Simulation summary

r2SCAN run on Nb5Si3N (space group P63/mcm) finished: B0 = 217 GPa